Calculated properties

When VPt (P4/mmm) (+2% biaxial strain parallel to (001)) is calculated with r2SCAN, the density of states within about 0.2 eV of the Fermi level is 0.731 states/eV per atom, the mean Fermi velocity is 4.234 10⁵ m/s, the energy relative to the unstrained cell is 18.07 meV/atom and the mean in-plane stress, positive in tension is 9.389 GPa.